Simulation summary

compound, symmetry, case, theory, calculated bandgap [eV], expt.
GeSSe, -, "freestanding sheet, at the lattice parameters of SnSSe", PBE, 0.47, -
YInGa2O6, R3, +2% biaxial strain in the (10-10) plane, HSE06@PBE, 3.46, -
YbSnWO6, P4mm, -, WC, 0.00, -
TiAlSnLaO6, F-43m, -, TPSS, 1.97, -
MgTe, Fm-3m, -, WC, 0.46, MgTe (phase not stated): band gap = 3.6 eV
Al3In5P7As, Cm, (001) in-plane biaxial strain of -1.5%, WC, 1.18, -
BVO4, I-4, -, GW (G0W0 from PBEsol), 5.31, -
CaAl2, P6/mmm, started as P-3m1, r²SCAN, 0.00, -
SnGeO4, -, "freestanding sheet, -0.8% uniaxial strain along the shortest lattice vector", rSCAN, 3.62, -
Sn3Ge2Pb, Imm2, -, PBE, 0.00, -
NaGa4, I4/mmm, -, AM05, 0.00, -
TaSiC2, P6_3mc, -, RPBE, 0.00, -